Task: estimate the rev-vdW-DF2//r2SCAN+rVV10 result for the etch step (*O)3Si(SH) + HF(g) + H2O(g) → (*O)3SiF + H2O(g) + H2S(g) (HF replacing SH, with H2O as the proton's relay) on α-cristobalite SiO2(101) with 4.9 single silanols per nm² (1.63 nm² cell) (remark: not checked against measurements).
Answer: co-adsorption energy of both molecules before reaction (negative if bound) -1.18 eV, reaction energy (from the separated reactants to the separated products) -0.62 eV, reaction energy (from the separated reactants to the separated products, at the best site found) -0.72 eV, reaction energy (from the separated reactants to the adsorbed products, before desorption) -1.52 eV and desorption energy of both gaseous products 0.90 eV

Task: estimate the RPBE//r2SCAN+rVV10 result for the etch step (*Si)(*SiH)2Si(OH) + H2O(g) + H2O(g) → (*SiH)2Si(OH)2 + *SiH + H2O(g) (H2O breaking the Si-Si back bond, with a second H2O as the proton's relay) on H-terminated Si(110) (one H per surface Si atom) (computational cell spanning 1.25 nm² in the surface plane) (remark: not checked against measurements).
Answer: co-adsorption energy of both molecules before reaction (negative if bound) -0.26 eV, reaction energy (from the separated reactants to the separated products) -0.16 eV, reaction energy (from the separated reactants to the adsorbed products, before desorption) -0.33 eV and desorption energy of the gaseous product 0.18 eV